Computed values

formula & space group & case & theory & E$_{surf}$ [J/m^2] \\
\hline
Co$_{12}$NdB$_6$ (10$\bar{1}$1) surface & R$\bar{3}$m & terminated by a half layer of Nd over 2 Co & DFT (r2SCAN) & 2.53 \\